Simulation summary

| compound | symmetry | method | remark | B0 [GPa] |
|---|---|---|---|---|
| triclinic SrAs2Se2S2 | #1 | MACE-MPA-0 (machine-learned potential) | - | 18 |
| orthorhombic BaPdZn2 | #63 | SevenNet-0 (machine-learned potential) | doubtful: it relaxed to a cell whose proportions differ from the given one's by over 8% | 42 |
| orthorhombic Hf3ZrTi4Al6 | #44 | MACE-MPA-0 (machine-learned potential) | - | 107 |
| Ti5MoCu2 | I4/mmm | DFT-PBEsol | - | 143 |
| triclinic FrCs3H4O4 | #1 | DFT-HSE06 | - | 12 |
| tetragonal CsNa2TaS4 | #121 | MACE-MPA-0 (machine-learned potential) | - | 21 |
| tetragonal Ti2Au2AlTl | #115 | DFT-r2SCAN | - | 121 |
| Ti2SnO6 | P-31m | DFT-PBEsol | - | 210 |
| tetragonal Hf2CuGa2 | #127 | PET-OMAD-S (machine-learned potential) | - | 120 |
| monoclinic Pd4Cu3In2 | #12 | DFT-PBEsol | - | 160 |
| cubic Hf2MoPd | #225 | DFT-PBEsol | - | 177 |
| Pd8AuSn6 | R-3 | DFT-PBEsol | - | 123 |